{"formula": "clean Cu(111) surface", "case": "reaction Si2Cl6 → Si2Cl5* + Cl* at a full inhibitor layer of aniline (bound by aniline → C6H6N* + ½ H2; 5.4 per nm²), less one molecule per cell,, supercell area of 1.48 nm²", "xc": "optB88-vdW//r2SCAN+rVV10", "remark": "not checked against measurements; an unconfirmed saddle; the inhibitors move aside, over an unknown barrier", "saddle-point energy relative to the isolated reactants [eV]": 1.82, "energy barrier with respect to the adsorbed state [eV]": 2.34, "ΔE_TS, inhibited minus uninhibited surface, each at its best site [eV]": 1.69}
{"formula": "hydroxylated wurtzite ZnO(0001) (5.6 bridging OH/nm²)", "case": "reaction Mo(CO)6 → Mo(CO)5* + CO, supercell area of 1.08 nm²", "xc": "r2SCAN+rVV10", "remark": "the polar slab has an unscreened field", "length of the new Mo-O bond in the product [Å]": 2.24}
{"formula": "clean W(110) surface", "case": "reaction LaCp3 → C15H14La* + H* (by C-H scission; LaCp3 = tris(cyclopentadienyl)lanthanum) at a full inhibitor layer of aniline (bound by aniline → C6H6N* + ½ H2; 2.7 per nm²), supercell area of 1.48 nm²", "xc": "r2SCAN+rVV10", "remark": "an unconfirmed saddle; the inhibitors move aside, over an unknown barrier", "Bader partial charge on the reacting W atom in the transition-state structure [e]": 0.29, "Bader partial charge on the reacting C atom in the transition-state structure [e]": -0.38, "Bader partial charge on the reacting H atom in the transition-state structure [e]": -0.12}
{"formula": "amorphous HfO2 bearing 6.7 fluorine atoms per square nanometer", "case": "reaction F* + HfCl4 → Cl* + HfFCl3 at a full inhibitor layer of aniline (bound by aniline → aniline*; 3.3 per nm²), less one molecule per cell,, 1.19 nm² slab cell, gas phase at 10 Pa", "xc": "transition-state theory on optB88-vdW//r2SCAN+rVV10", "remark": "not checked against measurements; one patch of a glass that a learned potential made; the slab has a lower form; with estimated vibrations", "k_B T² d ln k/dT for the reaction from the adsorbed state at 250 °C [eV]": 0.07, "log10 of the rate constant from the adsorbed state in s⁻¹ at 250 °C": 12.4, "lg(k_rev/s⁻¹), T = 250 °C": 4.5, "activation energy from the local Arrhenius slope for gaseous product desorption at 250 °C [eV]": 1.87, "lg(k_des/s⁻¹) for gaseous product desorption, T = 250 °C": 0.3, "log10 of the reaction probability per surface collision at 250 °C": 0.0}
{"formula": "amorphous MoO3 with 4.1 OH per nm² (a model of molybdenum's native oxide)", "case": "reaction Ru(tmm)(CO)3 → Ru(tmm)(CO)2* + CO (Ru(tmm)(CO)3 = tricarbonyl(trimethylenemethane)ruthenium) at a full inhibitor layer of pyridine (bound by pyridine → C5H4N* + H*; 2.0 per nm²), 1.46 nm² cell, gas at 10 Pa", "xc": "transition-state theory on optB88-vdW//r2SCAN+rVV10", "remark": "not checked against measurements; a structure isn't fully relaxed; its electronic state is in doubt; one patch of a glass that a learned potential made; with estimated vibrations", "k_B T² d ln k/dT for the reaction from the adsorbed state at 250 °C [eV]": 1.60, "log10 of the rate constant from the adsorbed state in s⁻¹ at 250 °C": -1.4}
{"formula": "amorphous Si2N2O functionalized with NH2 at 1.7/nm², OH at 3.4/nm² and NH at 3.4/nm²", "case": "reaction N-H* + Hf(NMe2)4 → N-Hf(NMe2)3* + HNMe2 (Hf(NMe2)4 = tetrakis(dimethylamido)hafnium) at a full inhibitor layer of (dimethylamino)trimethylsilane (bound by SiMe3(NMe2) + H* → SiC3H9* + C2H7N; 2.5 per nm²), 1.18 nm² slab cell, gas phase at 10 Pa", "xc": "transition-state theory on rev-vdW-DF2//r2SCAN+rVV10", "remark": "not checked against measurements; its edge-sharing tetrahedra may be unusually reactive; one patch of a glass that a learned potential made; the slab has a lower form; with estimated vibrations", "log10 of net reaction events per site per second at 150 °C, disregarding competing reactions": -29.7, "log10 of net reaction events per site per second at 250 °C, disregarding competing reactions": -25.7, "log10 of net reaction events per site per second at 350 °C, disregarding competing reactions": -23.1}
{"formula": "bare cubic TaN(100), distorted", "case": "reaction Hacac → C5H8O2* (in which its C bonds to the surface's N; Hacac = acetylacetone (enol)), supercell area of 1.54 nm²", "xc": "optB88-vdW//r2SCAN+rVV10", "remark": "not checked against measurements; a structure isn't fully relaxed; its electronic state is in doubt; the ideal slab's distortion is peculiar to this cell", "reaction energy from the separated reactants to the adsorbed products [eV]": -2.06}
{"formula": "H/O/TiN(111) with a full O layer on the next-layer N sites and an H:O ratio of 1:3, H sitting on O", "case": "H2O adsorbed on a full inhibitor layer of trimethoxy(propyl)silane (bound by Si(nPr)(OMe)3 + H* → SiC5H13O2* + CH4O; 1.8 per nm²), supercell area of 1.62 nm²", "xc": "r2SCAN+rVV10", "remark": "this method missed its lab check on layers' densities and losses", "adsorption energy for molecular (undissociated) adsorption, negative if favourable [eV]": -0.69}
{"formula": "bare amorphous Al2O3 substrate", "case": "reaction [C6H6N]* + Ru(tmm)(CO)3 → [C6H6N]Ru(tmm)(CO)2* + CO (Ru(tmm)(CO)3 = tricarbonyl(trimethylenemethane)ruthenium) at a full inhibitor layer of aniline (bound by aniline → C6H6N* + H*; 2.7 per nm²), 1.11 nm² slab cell, gas phase at 10 Pa", "xc": "transition-state theory on r2SCAN+rVV10", "remark": "not checked against measurements; an unconfirmed saddle; one patch of a glass that a learned potential made; with estimated vibrations", "k_B T² d ln k/dT for the reaction from the adsorbed state at 250 °C [eV]": 2.19, "log10 of the prefactor of the reaction from the adsorbed state in s⁻¹ at 250 °C": 14.1, "log10 of the rate constant from the adsorbed state in s⁻¹ at 250 °C": -7.0, "lg(k_rev/s⁻¹), T = 250 °C": 7.5, "log10 of the reaction probability per surface collision at 250 °C": -16.2}
{"formula": "Si(110):H with one Si–H bond per top-layer atom", "case": "reaction Si-H* + Si3H8 → Si-SiH2(SiH3)* + SiH4, supercell area of 1.25 nm²", "xc": "r2SCAN+rVV10", "remark": "this method missed its lab check on barriers", "energy barrier with respect to the adsorbed state [eV]": 2.42, "saddle-point energy relative to the isolated reactants [eV]": 2.09}
{"formula": "amorphous SiO2 film surface with an areal OH density of 4.1/nm²", "case": "MoCl5 adsorbed on a full inhibitor layer of (dimethylamino)dimethyl(3,3,3-trifluoropropyl)silane (bound by SiMe2(C2H4CF3)(NMe2) + H* → SiC5H10F3* + C2H7N; 2.1 per nm²), less one molecule per cell,, supercell area of 1.45 nm²", "xc": "transition-state theory on r2SCAN+rVV10", "remark": "not checked against measurements; one patch of a glass that a learned potential made; the slab has a lower form; with estimated vibrations", "Arrhenius activation energy of molecular desorption at 400 °C [eV]": 0.89, "log10 A (s⁻¹), molecular desorption, 400 °C": 17.8, "log10[k_des,mol (s⁻¹)] at 250 °C": 9.2, "log10[k_des,mol (s⁻¹)] at 400 °C": 11.2, "log10[k_des,mol (s⁻¹)] at 550 °C": 12.4}
{"formula": "clean Ru(0001) surface", "case": "reaction Ir(acac)3 → C15H20IrO6* + H* (by C-H scission; Ir(acac)3 = tris(acetylacetonato)iridium) at a full inhibitor layer of (dimethylamino)trimethylsilane (bound by SiMe3(NMe2) → SiC5H14N* + ½ H2; 1.9 per nm²), less one molecule per cell,, 1.57 nm² slab cell, gas phase at 10 Pa", "xc": "transition-state theory on rev-vdW-DF2//r2SCAN+rVV10", "remark": "not checked against measurements; with estimated vibrations", "k_B T² d ln k/dT for the reaction from the adsorbed state at 250 °C [eV]": 0.04, "log10 of the rate constant from the adsorbed state in s⁻¹ at 250 °C": 12.7, "lg(k_rev/s⁻¹), T = 250 °C": 9.3, "log10 of the reaction probability per surface collision at 250 °C": -0.5}